{"compound": "cotunnite (PbCl2)", "system": "+1.5% biaxial strain parallel to (010)", "method": "PBEsol", "remark": "doubtful", "average electron effective mass [mₑ]": 0.59}
{"compound": "SnSiGe2O8", "space_group": "P-1, No. 2", "method": "MS2", "average electron effective mass [mₑ]": 0.25}
{"compound": "ordered Hf0.75Zr0.25O2", "space_group": "P1, No. 1", "method": "r²SCAN", "average electron effective mass [mₑ]": 1.98}
{"compound": "Li2ScAlO4", "space_group": "P-3m1", "method": "r²SCAN", "average electron effective mass [mₑ]": 0.51}